Computed values

When a Zn atom (bonded to 4 O; 2.61 Å from the defect) at interstitial H (charge +1; as a hydroxyl; nearest metals Zn at 2.3 Å, Zn at 2.4 Å, Zn at 2.6 Å, Zn at 2.6 Å and Zn at 2.6 Å) in amorphous indium zinc oxide with an atomic In:Zn ratio of 1:2 is calculated with r2SCAN (remark: such values missed their lab check; a learned potential made the glass), the electric quadrupole interaction constant C_Q(⁶⁷Zn) is 25.3 MHz and the η (EFG) is 0.78.